HCOOH(ads) → HCOO(ads) + H(ads) on Ru(0001) at an O precoverage of 5.9 nm⁻², surface cell area 1.02 nm²; rev-vdW-DF2 (remark: not checked against measurements); reaction energy (each species adsorbed separately) -0.45 eV
dissociation of adsorbed SiHOC(CH3)(CHC(CH3)(O)) into adsorbed SiOC(CH3)(CHC(CH3)(O)) and an adsorbed H atom on the (111) surface of Pt; RPBE//rev-vdW-DF2 (remark: not checked against measurements); reaction energy (each species adsorbed separately) 0.08 eV
the reaction Mo(CO)* → Mo* + CO* on Mo/Si-terminated tetragonal MoSi2(110); RPBE//rev-vdW-DF2 (remark: this method puts whole depositions too far uphill); reaction energy (each species adsorbed separately) -0.20 eV
Al–F bond cleavage in Al(N(CH3)2)F* to give Al(N(CH3)2)* and F* on Al-terminated NiAl(100); RPBE//rev-vdW-DF2 (remark: this method puts whole depositions too far uphill); reaction energy (each species adsorbed separately) 0.08 eV
RuAl(110) with 1.0 F per nm² on its terrace, etch step *RuF4 + *F → RuF5(g) (the Ru is an adatom, and takes F from the terrace), 1.00 nm² surface cell; RPBE//r2SCAN+rVV10 (remark: not checked against measurements; its electronic state is in doubt; r2SCAN+rVV10's magnetism here may be an artefact); reaction energy (to the adsorbed product in its lowest form found) 0.81 eV
splitting of adsorbed SiCl2OCH3 into adsorbed SiClOCH3 and one chlorine adatom on the silicon-terminated (210) face of HfSi (axis lengths b < c < a); optB88-vdW//rev-vdW-DF2 (remark: not checked against measurements); reaction energy (each species adsorbed separately) -0.17 eV
the reaction Al(CH3)ClI* → Al(CH3)Cl* + I* on Al/Cu-terminated θ-CuAl2(101); r2SCAN+rVV10//rev-vdW-DF2 (remark: this method puts whole depositions too far uphill); reaction energy (each species adsorbed separately) -0.13 eV
the reaction NH* → H* + N* on Rh(100); rev-vdW-DF2 (remark: not checked against measurements); reaction energy (each species adsorbed separately) 0.20 eV